DFT results

Q: What does r2SCAN+rVV10 give for BaInGeH in R-3m?
A: The enthalpy of formation is -0.50 eV atom⁻¹.

Task: estimate the r2SCAN+rVV10 result for orthorhombic BaIn₃I₅ in No. 63.
Answer: magnetic moment 0.00 μ_B/atom

Task: estimate the r2SCAN result for rhombohedral Y₆TeO₁₂ in No. 148.
Answer: mass per unit volume 5.49 g/cc, signed distance to the hull of all other phases (positive above) -42 meV/atom and cohesive energy per atom 6.62 eV atom⁻¹

Q: What does r2SCAN give for orthorhombic Li₃SiBO₅ in No. 33?
A: The signed distance to the hull of all other phases (positive above) is 31 meV/atom.

Task: estimate the PBE result for Rh(100) homoepitaxy at 530 K and a deposition rate of 0.02 ML/s.
Answer: diffusion barrier on the terrace 0.912 eV and step-down barrier E_down 1.21 eV

Q: What does r2SCAN give for orthorhombic NaLaTi₂O₆ in No. 63?
A: The enthalpy of formation is -3.28 eV atom⁻¹.

Task: estimate the the study of doping limits (r2SCAN+rVV10, against HSE06's band edges) result for MgCd3Te4 in P-43m.
Answer: p-type pinning energy relative to the VBM 0.24 eV, n-type pinning energy below the CBM 0.57 eV and min(n-type doping limit below CBM, p-type doping limit above VBM) 0.24 eV

Q: What does PBE give for orthorhombic BaGa in No. 63?
A: The mass per unit volume is 4.84 g/cc, the cohesive energy per atom is 2.62 eV atom⁻¹ and the total density of states (TDOS) at EF is 1.53 per eV per atom.